1. gas-phase dissociation SiF2(NMe2)⁻ → SiF2⁻ + NMe2: ωB97M-V//ωB97X-D3(BJ) (remark: not checked against measurements) energy of dissociation at 0 K 3.54 eV
2. hydroxylated ($\bar{1}$11) surface of monoclinic ZrO$_{2}$, bearing 4.5 bridging OH groups per square nanometre, reaction O-HfCl3* + H2O → O-HfCl2(OH)* + HCl (co-reactant's ligand exchange; following O-H* + HfCl4 → O-HfCl3* + HCl; the grafted Hf is bonded to two O and one OH of the surface), 1.33 nm² cell: r2SCAN+rVV10 (remark: not checked against measurements) adsorption energy of the reactant before it reacts (negative values mean binding) -1.41 eV, energy of the separated products relative to the separated reactants 0.47 eV, reaction energy from separated reactants to separated products, best site found 0.07 eV
3. gaseous SiI(OMe)3, name: iodotrimethoxysilane: binary-encounter-Bethe (BEB) theory on Hartree-Fock orbitals with an ωB97M-V threshold (remark: not checked against measurements) peak value of the total electron ionisation cross-section Q$_{ion}$ 19.7 Å², electron energy at which the ionization cross section peaks 76 eV
4. aqueous conversion of [Ta(C10H12N2O8)(OH)(H2O)] (square antiprismatic, singlet, ligand bound by 2 amine N and 4 carboxyl O) to [Ta(C10H12N2O8)(OH)] (pentagonal bipyramidal, singlet, ligand bound by 2 amine N and 4 carboxyl O), balanced by liquid water; ligand, in any protonation state: ethylenediaminetetraacetate: ωB97M-V/SMD//B3LYP-D4 with no outer waters (remark: not checked against measurements) ΔG° at 25 °C -12.4 kJ mol⁻¹
5. Al1 C1 Ti2 (P6$_{3}$/mmc, #194), oxygen trapped by the aluminum vacancy: PBEsol on rescaled r2SCAN geometries (remark: not checked against measurements) common logarithm of the vacancy content per matrix atom that puts half of the O in O–vacancy complexes at 100 °C -7.6, common logarithm of the vacancy content per matrix atom that puts half of the O in O–vacancy complexes at 400 °C -4.6, common logarithm of the vacancy content per matrix atom that puts half of the O in O–vacancy complexes at 800 °C -3.2
6. Cu2O(100) with 5.6 bridging OH per nm² (a model of copper's native oxide), inhibitor layer of 3-hexyne (bound by hexyne + H* → C6H11*), 1.43 nm² cell, 0.7 molecules per nm²: r2SCAN+rVV10 (remark: this layer may not form) mean d(C-O) of the bonds to the surface 1.38 Å, Bader charge of the largest adsorbed moiety of a molecule, averaged over the molecules 0.54 e, change in the surface-normal dipole moment per cell compared with the uninhibited surface, positive if its positive end is on the vacuum side 0.05 e Å
7. zinc blende GeSi (F$\bar{4}$3m, #216), Mn atom occupying a Ge lattice site, ordered model, neutral, 3 unpaired electrons, 1e20 defects/cm³: HSE06 (partly with r2SCAN force constants) + T-matrix and Boltzmann transport (remark: the same calculation in r2SCAN missed its lab check; leaves out scattering by the defect's spin or reorientation; rough, as its electronic state depends on the k-points; the real, disordered material conducts heat much less well) lattice thermal conductivity κ$_{L}$ at room temperature for a boundary mean free path of 20 nm 7.32 W/(m K), lattice thermal conductivity κ$_{L}$ at room temperature for a boundary mean free path of 100 nm 13.6 W/(m K), lattice thermal conductivity κ$_{L}$ at room temperature for a boundary mean free path of 1000 nm 20.2 W/(m K)
8. dissociation of adsorbed Ta(C$_{2}$H$_{5}$)(CH$_{3}$)$_{3}$Cl into adsorbed Ta(CH$_{3}$)$_{3}$Cl and C$_{2}$H$_{5}$ on the Al-terminated Al$_{3}$Ta(110) surface: harmonic transition-state theory on rev-vdW-DF2 (remark: this method missed its lab check on barriers) log10 k$_{fwd}$ (s⁻¹) at 200 °C 8.9, log10 k$_{fwd}$ (s⁻¹) at 300 °C 9.5, log10 k$_{fwd}$ (s⁻¹) at 400 °C 10.0, log10 k$_{b}$ (s⁻¹ per site, unit coverages) at 300 °C -0.7
9. YAG (Y3Al5O12) (Ia-3d), Ti on Al's site, on the 16a site with 6 O neighbours at a mean 1.92 Å: HSE06 Ti–O nearest-neighbour bond length for charge +1 1.95 Å, Ti off-site displacement, q = +1 0.00 Å, Ti–O nearest-neighbour bond length for charge 0 1.99 Å, Ti off-site displacement, q = 0 0.00 Å, Ti–O nearest-neighbour bond length for charge -1 2.11 Å, Ti off-site displacement, q = -1 0.01 Å
10. dissociative electron ionisation of an isolated MoO$_{2}$F$_{2}$ molecule into MoOF$_{2}$⁺, atomic oxygen and 2 outgoing electrons: r2SCAN-D4//ωB97X-D3(BJ) (remark: not checked against measurements) thermochemical onset at 0 K 16.01 eV
11. hydroxylated alpha-phase Al$_{2}$O$_{3}$ (0001) with 15.3 × 10¹⁴ bridging OH groups per cm², F atom (in F5W; bonded to W) of the adsorbed product of the step O-H* + WF6 → O-WF5* + HF, coverage 0.73 per nm²: r2SCAN+rVV10 (remark: the product may have lower forms) length of the F–W bond 1.89 Å, height z (z = 0 at the top heavy atom of the adsorbate-free surface) 4.2 Å
12. clean Y$_{2}$O$_{3}$(111) surface of the bixbyite phase, reaction Y* + WF6(g) → [1 W in Y's place, with 3 F adsorbed]* + YF3(g) at a top Y atom (originally bonded to 5 O), 1.94 nm² cell: rev-vdW-DF2//r2SCAN+rVV10 (remark: not checked against measurements) ΔE of the conversion reaction -4.69 eV
13. dissociative electron attachment to gas-phase FeCl$_{2}$(CO)$_{4}$ yielding Cl⁻ and FeCl(CO)$_{4}$: B2GP-PLYP-D3(BJ)//ωB97X-D3(BJ) (remark: not checked against measurements) thermochemical onset at 0 K -1.82 eV
14. (10$\bar{1}$0) surface of fluorinated wurtzite-type ZnO, 11.9 F atoms/nm², ligand transfer F* + Hhfac → hfac* + HF, which hands hfac to a top Zn atom (originally bonded to 4 F and 1 O), 1.34 nm² cell: r2SCAN+rVV10 (remark: the saddle may be that of another motion; the surface is metastable, as it has a lower form) zero-point correction to the activation barrier from the adsorbed state 0.00 eV, zero-point energy correction to the transition-state energy, relative to the separated reactants 0.01 eV
15. V-substituted 2H-WS$_{2}$ (P63/mmc, 12.5% of the W sublattice, 2.3×10²¹ dopants/cm³), bulk layered crystal, periodic array of neutral dopants, at the undoped r2SCAN+rVV10 lattice, no spin-orbit coupling: r2SCAN on r2SCAN+rVV10 geometries (remark: the same calculation in HSE06 missed its lab check) calculated E$_{g}$(charged) − E$_{g}$(neutral) for the undoped host with as many holes in jellium 0.021 eV, optical effective mass of the undoped host with the same number of holes in a jellium background 0.862 m₀, unscreened plasma frequency ħω_p (undoped host, same hole density, compensating jellium) 1.92 eV
16. pristine W(110), reaction [C4H10O3P]H* + Mo(NtBu)2(NMe2)2 → [C4H10O3P]Mo(NtBu)2(NMe2)* + HNMe2 (Mo(NtBu)2(NMe2)2 = bis(tert-butylimido)bis(dimethylamido)molybdenum) at a full inhibitor layer of butylphosphonic acid (bound by BuPO3H2 → PC4H10O3* + ½ H2; 5.4 per nm²), less one molecule per cell,, 1.48 nm² cell: rev-vdW-DF2//r2SCAN+rVV10 (remark: not checked against measurements; from a constrained structure, not a true saddle; other bonds change too; the reference layer relaxed to a lower form; the top may be a constrained point on the way into the layer) TS energy relative to separated reactants 0.52 eV, activation barrier relative to the adsorbed state 1.12 eV
17. the gas-phase ion-pair formation e⁻ + Cu(acac)(NCMe) → Cu(NCMe)⁺ + acac⁻ + e⁻, NCMe: acetonitrile, acac: acetylacetonato: ωB97M-V//ωB97X-D3(BJ) (remark: not checked against measurements) thermochemical onset at 0 K 6.83 eV
18. gas-phase reaction SiH2Cl2 → SiHCl + HCl: RPBE//PBE0-D3(BJ) (remark: not checked against measurements) ΔH$_{rxn}$ at 298 K 249.6 kJ mol⁻¹
19. the aqueous cleavage of the Si-O bond of Si(OH)2F-OH by HF with H3O⁺, 3 further explicit waters, etchant at 1 mol/L, its parts already together, associative path: ωB97M-V/SMD//B3LYP-D4 (remark: this method missed its lab check) G$_{rel}$ of the reactant complex (RC) at 25 °C, with the infinitely separated reactants set to zero 20.7 kJ mol⁻¹, relative Gibbs energy of TS1 (Si-F bond forming and H transfer, 25 °C, separated reactants taken as zero) 46.1 kJ mol⁻¹, relative Gibbs energy of intermediate 1 (adduct, 25 °C, separated reactants = 0) 27.5 kJ mol⁻¹, relative free energy at 25 °C of the adduct formed as the second intermediate, with the sum of the isolated reactants set to zero 10.2 kJ mol⁻¹, Gibbs free energy change from the isolated reactants to transition state 3 (silicon–oxygen bond scission) at 25 °C 19.7 kJ mol⁻¹, ΔG(separated reactants → product complex) at 25 °C 1.0 kJ mol⁻¹
20. polar Pca2₁ phase of Hf$_{0.5}$Zr$_{0.5}$O$_{2}$ with 9.38 cat.% Ga and 9.38 cat.% V, stress-free, one quasi-random Hf13Zr13Ga3V3O64 cell: r2SCAN+rVV10 volumetric mass density 7.644 g/cm³, effective polar-mode frequency 258 1/cm
21. aqueous cleavage of the Si-O bond of Si(OSiH3)2(CH3)-OSiH3 (a cluster model of a low-k organosilicate) by HF with acetic acid, 3 further explicit waters, etchant at 1 mol/L, its parts already together, associative path: ωB97M-V/SMD//B3LYP-D4 (remark: this method missed its lab check) electronic part (gas phase) of the Gibbs activation barrier at 25 °C 4.9 kJ mol⁻¹, continuum solvation correction ΔΔG_solv to the free-energy barrier at 25 °C -3.7 kJ mol⁻¹, ZPE part of the Gibbs barrier (25 °C) 7.4 kJ mol⁻¹, thermal enthalpy term ΔH‡_therm of the Gibbs energy of activation at 25 °C -2.8 kJ mol⁻¹, activation entropy term −TΔS‡ at 25 °C 65.7 kJ mol⁻¹
22. Al3 N4 Y1 (Cm, #8), Ru atom occupying an Y lattice site, an ordered alloy: DD-RSH-CAM (remark: less sure for a partly filled d or f shell; the carriers may be the host's own; a charge may not be stable) (+3/+2) CTL above the VBM 0.39 eV, (+3/+2) CTL below the CBM 3.88 eV
23. β-Si$_{3}$N$_{4}$(0001) terminated with 6.0 NH$_{2}$ and 6.0 NH groups per nm², reaction N-H* + ZnEt2 → N-ZnEt* + C2H6 (first ligand exchange), 1.50 nm² cell: transition-state theory on HSE06-D3(BJ)//r2SCAN+rVV10 (remark: r2SCAN+rVV10 missed its lab check on barriers) decadic logarithm of the rate per available site in 1/s, from the gas phase over the barrier, at 1 Torr and 100 °C -6.0, decadic logarithm of the rate per available site in 1/s, from the gas phase over the barrier, at 1 Torr and 200 °C -4.7, decadic logarithm of the rate per available site in 1/s, from the gas phase over the barrier, at 1 Torr and 300 °C -3.8, decadic logarithm of the rate per available site in 1/s, from the gas phase over the barrier, at 1 Torr and 400 °C -3.1, base-10 logarithm of the rate constant (s⁻¹) at 100 °C, with the adsorbed state as the initial state -3.4, base-10 logarithm of the rate constant (s⁻¹) at 200 °C, with the adsorbed state as the initial state 0.0
24. Si(111):H (1 H per top Si), etch step (*Si)SiI3 → *SiI + SiI2(g) (SiI2 leaving), 1.15 nm² cell: HSE06-D3(BJ)//r2SCAN+rVV10 with a ωB97M-V cluster correction (remark: r2SCAN+rVV10 missed its lab check on barriers) activation energy barrier 1.55 eV, overall energy barrier (largest increase from any state to a subsequent one, including desorption) 1.59 eV
25. Ni1 Si1 (Pnma, #62), free-standing (010) nanofilm (thickness 1.84 nm), 11 atomic layers, with 3.5 N atoms/nm² adsorbed in an ordered layer on the top face, 300 K, current along [100], by projection on atomic spheres: r2SCAN relative contribution of atomic layer 6 from the top (nickel and silicon) to the ballistic conductance 9.6 %, relative contribution of atomic layer 7 from the top (nickel and silicon) to the ballistic conductance 9.3 %, relative contribution of atomic layer 8 from the top (nickel and silicon) to the ballistic conductance 9.1 %, relative contribution of atomic layer 9 from the top (nickel and silicon) to the ballistic conductance 9.0 %, relative contribution of atomic layer 10 from the top (nickel and silicon) to the ballistic conductance 9.4 %, relative contribution of atomic layer 11 from the top (nickel and silicon) to the ballistic conductance 12.5 %
26. second intermediate in the aqueous cleavage of the B-N bond of B(OH)2-NHSiH3 (a cluster model of SiBN) by water (helped by H3PO4), 3 further explicit waters, etchant at 1 mol/L, associative path; at this point: adduct: B3LYP-D4/C-PCM B–N_LG distance (LG: leaving group) 1.638 Å
27. interstitial H2O (molecular or as 2 OH) in a-In-Ga-Zn-O with In:Ga:Zn = 1:3:6, at a site beside a void where it rests at charge 0 as two hydroxyls, with O bonded to Zn at 2.01 Å, Zn at 2.22 Å, In at 2.28 Å, and O bonded to Ga at 2.06 Å, In at 2.17 Å, In at 2.20 Å, Fermi level at the conduction band minimum, against water vapour: HISS (remark: a learned potential made the glass; not checked against measurements, and a related check on crystals missed; without dispersion; one site in one model) formation energy at charge 0 -0.85 eV
28. the gas-phase ion-pair formation e⁻ + SnH2(iPr) → SnH(iPr)⁺ + H⁻ + e⁻: B2GP-PLYP-D3(BJ)//ωB97X-D3(BJ) (remark: not checked against measurements) thermochemical onset at 0 K 8.99 eV
29. aqueous species Fe(CH$_{3}$O$_{3}$S)(H$_{2}$O)$_{5}$²⁺, octahedral, sextet, ligand bound by 1 sulfuryl O; ligand, in any protonation state: methanesulfonate: B3LYP-D4/C-PCM with 12 explicit outer waters mean bond length from Fe to the ligand's sulfuryl O 1.974 Å, Fe–water bond distance (avg.) 2.044 Å, number of H-bonds donated by the solute to the outer waters 10, number of solute–outer water hydrogen bonds with the solute as acceptor 2
30. splitting by F⁻, with water as the solvent, of the Ti–N bond in the Ti(OH)$_{3}$-NH$_{2}$ cluster used to model the oxidised surface of a nitride of titanium, 3 further explicit waters, etchant at 1 mol/L, a path on which the metal first binds the new group: DLPNO-CCSD(T)/CBS//B3LYP-D4 plus ωB97M-V/SMD solvation (remark: this method missed its lab check; includes the metal's uptake of water; the metal may hold too few waters) G$_{rel}$ of the reactant complex (RC) at 25 °C, with the infinitely separated reactants set to zero 5.1 kJ mol⁻¹, Gibbs energy of activation Δ‡G for TS1 measured from the isolated reactants (formation of the Ti-F bond, 25 °C) 15.6 kJ mol⁻¹, G(intermediate) − G(separated reactants) at 25 °C (bond intact, new non-aqua ligand on the metal) -26.1 kJ mol⁻¹, Gibbs free energy of TS2 (Ti–N bond cleavage) relative to the separated reactants at 25 °C 7.2 kJ mol⁻¹, ΔG(separated reactants → product complex) at 25 °C -9.3 kJ mol⁻¹
31. TiN(001)/a-HfO$_{2}$/TiN(001) stack with 5.2 extra O atoms per nm², Ti atom (bonded to 5 O at 1.77 to 2.49 Å and 1 N at 2.23 Å; bonded to the added O; 2.0 Å into the amorphous HfO2 from the electrode's outer plane) at interstitial O (1.5 Å into the amorphous HfO2 from the electrode's outer plane) in a stack: r2SCAN ΔSCF (remark: atoms' shifts narrowly missed their lab check; one small model of the interface; the stack has a lower, rebuilt form; includes a wider rearrangement of the stack; atoms move off their sites; a final state screened by an electron from the metal, up to 1 eV under the poorly screened one) Fermi-level-referenced Ti 2p3/2 binding energy (calibrated with one measured line) 456.79 eV, Ti 2p BE shift vs. the mean BE inside the defect-free electrode 1.74 eV
32. adsorbed Ru cluster of 5 atoms on alpha-cristobalite SiO$_{2}$ (101) having 4.9 Si-CH$_{3}$ terminations per nm², lowest form found, unreacted with the surface: rev-vdW-DF2 (remark: the same calculation in r2SCAN+rVV10 missed its lab check) ΔE per atom relative to bulk metal 3.31 eV, binding energy per atom relative to free atoms (positive = bound) 3.85 eV